## C2H8Br3CdN (P21/c)
r2SCAN+rVV10 results
mean Bader charge (N): -1.10 e
mean Bader charge (H): 0.17 e
mean Bader charge (Cd): 1.08 e
mean Bader charge (C): 0.25 e
mean Bader charge (Br): -0.62 e

## FeNi3P2 (Ibam)
r2SCAN results
mean Bader charge (Fe): 0.24 e
mean Bader charge (Ni): 0.22 e
mean Bader charge (P): -0.45 e

## kagome Fe3Sn2 (R-3m)
r2SCAN results
mean Bader charge (Fe): 0.02 e
mean Bader charge (Sn): -0.03 e

## SrSn (Cmcm)
r2SCAN results
mean Bader charge (Sr): 1.33 e
mean Bader charge (Sn): -1.33 e

## Gd5As2O10I (C2/m)
r2SCAN results
mean Bader charge (Gd): 2.16 e
mean Bader charge (As): 1.70 e
mean Bader charge (O): -1.36 e
mean Bader charge (I): -0.66 e

## Cs3Rb(SeO3)2 (P-3m1)
r2SCAN+rVV10 results
mean Bader charge (Cs): 0.86 e
mean Bader charge (Rb): 0.88 e
mean Bader charge (Se): 1.92 e
mean Bader charge (O): -1.22 e

## VMnAlC (P-3m1)
r2SCAN results
mean Bader charge (V): 1.02 e
mean Bader charge (Mn): 0.53 e
mean Bader charge (Al): 0.00 e
mean Bader charge (C): -1.56 e

## Mg30FeVO32 (P4/mmm)
r2SCAN+U results
mean Bader charge (Mg): 1.74 e
mean Bader charge (Fe): 1.39 e
mean Bader charge (V): 1.44 e
mean Bader charge (O): -1.72 e

## La6CoIn (C2/m)
r2SCAN results
mean Bader charge (La): 0.53 e
mean Bader charge (Co): -1.56 e
mean Bader charge (In): -1.61 e

## Y3Ir2Si4 (C2/m)
r2SCAN results
mean Bader charge (Y): 1.65 e
mean Bader charge (Ir): -1.94 e
mean Bader charge (Si): -0.27 e

## thallium tungstate (Tl2WO4) (P-3m1)
r2SCAN results
mean Bader charge (Tl): 0.82 e
mean Bader charge (W): 2.88 e
mean Bader charge (O): -1.13 e

## Sr6Pd2Au (P-31m)
r2SCAN results
mean Bader charge (Sr): 1.11 e
mean Bader charge (Pd): -2.10 e
mean Bader charge (Au): -2.47 e

## Mg3ZnSn2 (Ibam)
r2SCAN results
mean Bader charge (Mg): 1.50 e
mean Bader charge (Zn): -0.25 e
mean Bader charge (Sn): -2.12 e

## Th2BeSiC (P21/m)
r2SCAN results
mean Bader charge (Th): 1.75 e
mean Bader charge (Be): 1.29 e
mean Bader charge (Si): -2.34 e
mean Bader charge (C): -2.44 e

## Zn3Mn2Si4O14 (C2/c)
r2SCAN+U results
mean Bader charge (Zn): 1.39 e
mean Bader charge (Mn): 1.86 e
mean Bader charge (Si): 3.33 e
mean Bader charge (O): -1.51 e

## CaMgGa3 (I-4m2)
r2SCAN results
mean Bader charge (Ca): 1.39 e
mean Bader charge (Mg): 1.50 e
mean Bader charge (Ga): -0.96 e